## ordered In0.375Al0.625Sb (space group Pm, monoclinic)
DFT-PBEsol results
a: 7.717 angstrom
b lattice parameter: 4.455 angstrom
lattice parameter c: 14.76 angstrom

## zircon-type DyVO4
DFT-PBEsol results
a: 7.125 angstrom
lattice parameter c: 6.243 angstrom
crystal density: 5.814 g/cc
avg. NN distance rNN: 1.808 angstrom
average distance from Dy to its 8 nearest neighbors: 2.356 angstrom
experiment: a = 7.09, c = 6.27 Å (ZrSiO4 type)

## Cu2ZnHfSe4 (space group I-4), Al substituting for Zn, 1 in 4
DFT-PBEsol results
a: 5.596 angstrom
lattice parameter c: 11.46 angstrom
⟨dNN⟩ (dopant site, 4-fold coordination): 2.426 angstrom
relative change in mean atomic volume: 0.109 %

## Pb5Sn2S4Se3 (space group Imm2, orthorhombic), P_S (site 3 of 4), 12.5% P doping
DFT-r2SCAN results
a: 4.201 angstrom
b lattice parameter: 5.995 angstrom
lattice parameter c: 30.18 angstrom
⟨dNN⟩ (dopant site, 6-fold coordination): 2.896 angstrom
relative change in mean atomic volume: -1.197 %

## Ta2WMo2 (space group I4mm, tetragonal), Pb_Ta (next to 4 Mo and 4 W), 10% Pb doping
DFT-PBEsol results
a: 3.196 angstrom
lattice parameter c: 16.06 angstrom
⟨dNN⟩ (dopant site, 8-fold coordination): 2.849 angstrom
relative change in mean atomic volume: 1.233 %

## rock-salt TaC (space group Fm-3m), N substituting for C, 1 in 16
DFT-PBE results
a: 4.472 angstrom
⟨dNN⟩ (dopant site, 6-fold coordination): 2.302 angstrom
relative change in mean atomic volume: -0.144 %

## Sc2InGaN4 (space group I4/mmm, tetragonal), Co_Ga, 1 out of 4
DFT-PBE results
a: 4.535 angstrom
lattice parameter c: 8.925 angstrom
⟨dNN⟩ (dopant site, 6-fold coordination): 2.124 angstrom
relative change in mean atomic volume: -0.316 %

## TaW2N3 (space group P-62m, hexagonal)
DFT-PBEsol results
a: 4.979 angstrom
lattice parameter c: 2.864 angstrom
crystal density: 15.95 g/cc
avg. NN distance rNN: 2.191 angstrom
separation of the closest pair of atoms: 2.190 angstrom